DFT-PBE gives the point defect P_N (next to 6 Nb) in TaNb4CN4 (space group P-6m2) (on 1 of 16 sublattice sites) an a of 2.999 angstrom, a lattice constant c of 14.52 angstrom, a ⟨d⟩ from the doped site to its 6 NNs of 2.363 angstrom and a ΔV/V (per-atom volumes) of 2.424 %.
r²SCAN+D3(BJ) predicts that HfZrS4 (space group C2/m) has an average layer spacing d_avg of 5.860 angstrom.
SevenNet-l3i5 (machine-learned potential) predicts that B3 aluminum monophosphide (1 1 0) (film thickness 7.8 Å) has a surface formation energy of 0.9 J/m².
DFT-r2SCAN gives the point defect Cu_Ir^{0} in IrCuAl2 (space group Cmme) (32-site supercell, all Δμ = 0 relative to the elemental phases) a defect formation energy of 3.1 eV.
DFT-PBE predicts that a neutral Se vacancy (site 5 of 6) in Sb4Se3Te3 (space group Pm) (40-atom cell, from the pure elements) (remark: doubtful: it includes the strain energy of another functional's geometry) has a defect formation energy of 1.2 eV.
PET-MAD-S 1.6 (machine-learned potential) predicts that the point defect Te_Se^{0} in a sheet of HfSeTe (biaxial strain ε∥ = +4.8%, cell size 36 atoms, pure-element references) has a defect formation energy of 0.6 eV.
r²SCAN+rVV10 predicts that Cs4Ag3AuO4 (space group Fmm2) has a transverse wave speed cT in a polycrystalline solid of 1.310 km/s and a θD from elastic constants of 147.4 K.
DFT-PBEsol predicts that Ga2InAsSb2 (1 0 0) (space group I-4m2) (film thickness 8.3 Å) has a calculated energy gap of 0.0 eV.
PBE+D3(BJ) gives Sr3As4 (0 1 0) (space group Fdd2) (film thickness 8.9 Å) a calculated lowest direct bandgap of 0.763 eV.
r²SCAN+rVV10 gives a sheet of PbSiCTe (space group R3m) (2 layers) (remark: doubtful) a CBM depth below vacuum of 3.7 eV.
SevenNet-l3i5 (machine-learned potential) predicts that the (010) surface of TaNbW2Mo2 (space group Amm2) (4.5 Å film) has a surface formation energy of 2.5 J/m².
DFT-PBE gives the (0001) surface of hcp Ru (space group P63/mmc) (17.0 Å film) an electronic density of states near the Fermi level (within about 0.2 eV) of 1.029 states/eV per atom.
rVV10 predicts that a 2D form of Bi4Sb2Te9 (space group C2/m) (layer count 1) has an E_vac − E_VBM of 5.4 eV.
DFT-PBE predicts that delta-Al3Ni2 (0001) (film thickness 9.8 Å) has an average nearest-neighbor distance of 2.426 angstrom, a slab thickness between the outermost nuclei of 8.194 angstrom and a shortest nearest-neighbor distance of 2.412 angstrom.
DFT-PBEsol gives the point defect Th_Rh^{0} (next to 6 Ga and 3 Th) in ThRhGa (space group P31m) (cell size N_atoms = 27) an electronic density of states near the Fermi level (within about 0.4 eV) of 0.644 states/eV per atom.
DFT-PBEsol predicts that the (110) surface of TiCrH (space group Amm2) (6.2 Å film) (remark: doubtful) has a vacuum work function of 3.6 eV.